Simulation summary

orthorhombic HfBr$_2$I$_2$ (space group Cmmm)
functional: r2SCAN+D3(BJ)
theoretical density: 5.588 g/cc
nearest-neighbor distance averaged over all atoms: 2.667 Å
cell parameter a: 8.770 Å
unit-cell parameter b: 9.886 Å
c: 4.059 Å
mean Hf-site bond distance (CN = 6): 2.767 Å

monoclinic AgCdInSe$_3$ (space group Cc)
functional: HSE06
theoretical density: 5.543 g/cc
nearest-neighbor distance averaged over all atoms: 2.601 Å
cell parameter a: 7.507 Å
unit-cell parameter b: 12.95 Å
c: 7.509 Å
lattice parameter β (conventional cell): 110.2 °

orthorhombic Mo$_2$Ni$_3$Au$_3$ (space group Pmmn)
functional: r2SCAN
theoretical density: 13.92 g/cc
nearest-neighbor distance averaged over all atoms: 2.548 Å
cell parameter a: 3.950 Å
unit-cell parameter b: 7.840 Å
c: 7.388 Å
mean Ni-site bond distance (CN = 12): 2.649 Å

cubic caesium lead chloride, +2% uniaxial strain along [110]
functional: r2SCAN
theoretical density: 4.039 g/cc
nearest-neighbor distance averaged over all atoms: 3.063 Å
minimum first-shell distance around Cl: 2.835 Å
maximum first-shell Cl–neighbour separation r$_{max}$: 2.846 Å
average strain perpendicular to the loading direction: -0.745 %
measured: unstrained CsPbCl3 (cubic perovskite, Pm-3m): density 4.168 g/cm³ (323 K, X-ray)

monoclinic Ni$_5$Si (space group C2/m)
functional: r2SCAN
theoretical density: 8.509 g/cc
nearest-neighbor distance averaged over all atoms: 2.426 Å
cell parameter a: 7.688 Å
unit-cell parameter b: 3.503 Å
c: 4.890 Å
lattice parameter β (conventional cell): 107.6 °

Cr3Fe2Pt (space group P3m1)
functional: r2SCAN
remark: doubtful
theoretical density: 9.473 g/cc
nearest-neighbor distance averaged over all atoms: 2.587 Å
cell parameter a: 2.721 Å
c: 12.65 Å
mean Cr-site bond distance (CN = 12): 2.661 Å

tetragonal KLaI$_4$ (space group P4/mmm)
functional: HSE06
theoretical density: 4.345 g/cc
nearest-neighbor distance averaged over all atoms: 3.413 Å
cell parameter a: 5.578 Å
c: 8.422 Å
mean I-site bond distance (CN = 9): 3.729 Å

monoclinic Ag$_2$Al$_5$ (space group C2/m)
functional: PBEsol
theoretical density: 5.124 g/cc
nearest-neighbor distance averaged over all atoms: 2.783 Å
cell parameter a: 5.029 Å
unit-cell parameter b: 2.887 Å
c: 15.74 Å
lattice parameter β (conventional cell): 96.00 °

monoclinic ScTa$_5$ (space group C2/m)
functional: r2SCAN
theoretical density: 13.94 g/cc
nearest-neighbor distance averaged over all atoms: 2.826 Å
cell parameter a: 10.58 Å
unit-cell parameter b: 3.309 Å
c: 6.849 Å
lattice parameter β (conventional cell): 109.3 °

trigonal BaZn$_2$As$_2$ (space group P-3m1)
functional: PBEsol
theoretical density: 5.933 g/cc
nearest-neighbor distance averaged over all atoms: 2.684 Å
cell parameter a: 4.246 Å
c: 7.490 Å
mean As-site bond distance (CN = 4): 2.555 Å

rock-salt YN (space group Fm-3m), -0.8% biaxial strain in the (110) plane
functional: HSE06
theoretical density: 5.964 g/cc
nearest-neighbor distance averaged over all atoms: 2.419 Å
minimum first-shell distance around Y: 2.419 Å
maximum first-shell Y–neighbour separation r$_{max}$: 2.434 Å
lattice strain perpendicular to the (110) planes: 0.394 %
measured: unstrained YN (Fm-3m): density 5.89 g/cm³ (X-ray density)

rhombohedral Ti$_2$Ag$_5$ (space group R-3m)
functional: r2SCAN
theoretical density: 8.694 g/cc
nearest-neighbor distance averaged over all atoms: 2.855 Å
cell parameter a: 2.929 Å
c: 48.99 Å
mean Ag-site bond distance (CN = 12): 2.916 Å